Simulation summary

YZn2Ga (P63/mmc); r²SCAN; plasma frequency 3.04 eV; root mean square (RMS) electron velocity on the Fermi surface 6.53 ×10⁵ m/s; figure of merit ρ0λ 36.9 ×10⁻¹⁶ Ω m²; ωp,min 2.95 eV; largest principal plasma frequency 3.20 eV; ρλ along the most favorable axis 34.6 ×10⁻¹⁶ Ω m²
orthorhombic Ca3Al2Si2 (calcium aluminum silicide) (Immm); r²SCAN; plasma frequency 2.62 eV; root mean square (RMS) electron velocity on the Fermi surface 5.17 ×10⁵ m/s; figure of merit ρ0λ 37.6 ×10⁻¹⁶ Ω m²; ωp,min 0.96 eV; largest principal plasma frequency 3.22 eV; ρλ along the most favorable axis 22.7 ×10⁻¹⁶ Ω m²
orthorhombic AgTe5 (silver telluride) (Cmcm); r2SCAN+rVV10; plasma frequency 5.43 eV; root mean square (RMS) electron velocity on the Fermi surface 7.91 ×10⁵ m/s; figure of merit ρ0λ 14.7 ×10⁻¹⁶ Ω m²; ωp,min 4.57 eV; largest principal plasma frequency 6.35 eV; ρλ along the most favorable axis 13.2 ×10⁻¹⁶ Ω m²
tetragonal Pt2AuGa2 intermetallic (P4/mbm); r²SCAN; plasma frequency 5.55 eV; root mean square (RMS) electron velocity on the Fermi surface 9.48 ×10⁵ m/s; figure of merit ρ0λ 16.8 ×10⁻¹⁶ Ω m²; ωp,min 4.85 eV; largest principal plasma frequency 5.87 eV; ρλ along the most favorable axis 15.4 ×10⁻¹⁶ Ω m²
GdRh (Pm-3m); r²SCAN; plasma frequency 3.89 eV; root mean square (RMS) electron velocity on the Fermi surface 5.41 ×10⁵ m/s; figure of merit ρ0λ 19.4 ×10⁻¹⁶ Ω m²; spin polarization of the current 21 %
monoclinic Ba3Pd2Bi4 intermetallic (C2/m); r2SCAN+rVV10; plasma frequency 2.66 eV; root mean square (RMS) electron velocity on the Fermi surface 4.39 ×10⁵ m/s; figure of merit ρ0λ 32.7 ×10⁻¹⁶ Ω m²; ωp,min 1.69 eV; largest principal plasma frequency 3.25 eV; ρλ along the most favorable axis 24.6 ×10⁻¹⁶ Ω m²
tetragonal Ti2CrGa intermetallic (P4/mmm); r²SCAN; plasma frequency 3.01 eV; root mean square (RMS) electron velocity on the Fermi surface 3.69 ×10⁵ m/s; figure of merit ρ0λ 20.6 ×10⁻¹⁶ Ω m²; ωp,min 1.04 eV; largest principal plasma frequency 3.61 eV; ρλ along the most favorable axis 14.3 ×10⁻¹⁶ Ω m²
tetragonal FeRh4Al5 intermetallic (P4/mmm); r²SCAN; plasma frequency 4.00 eV; root mean square (RMS) electron velocity on the Fermi surface 5.87 ×10⁵ m/s; figure of merit ρ0λ 21.2 ×10⁻¹⁶ Ω m²; ωp,min 3.34 eV; largest principal plasma frequency 4.29 eV; ρλ along the most favorable axis 18.4 ×10⁻¹⁶ Ω m²